Calculations on rhombohedral CuNa3SeCl2 [R-3m] with r2SCAN+rVV10 yield a magnetic moment per atom of 0.0 μB/atom. With r2SCANh, we obtain for rhombohedral MgSrSe2 [R-3m] a magnetic moment per atom of 0.0 μB/atom. With r²SCAN, we obtain for monoclinic ZnNbTi [Cm] a magnetic moment per atom of 0.0 μB/atom. Calculations on CoPdGe2 [Pmc21] with r²SCAN yield a magnetic moment per atom of 0.0 μB/atom.